{"compound": "reaction Ti(CH3)Cp2* → Ti(CH3)(Cp)* + (Cp)* on Si-terminated C54-TiSi2(111)", "method": "harmonic transition-state theory on RPBE//rev-vdW-DF2", "remark": "the surface itself rearranges; a much lower path may exist; DFT didn't follow the whole path", "base-10 logarithm of the per-site reverse rate constant in s⁻¹ at 300 °C and unit coverages": 4.8}
{"compound": "Zr(NEtMe)4 adsorbed on bare monoclinic ZrO2(-111)", "system": "undissociated, 0.75 molecules/nm²", "method": "RPBE-D3//r2SCAN+rVV10", "remark": "not checked against measurements", "adsorption energy, negative when adsorption is favourable [eV]": -2.94}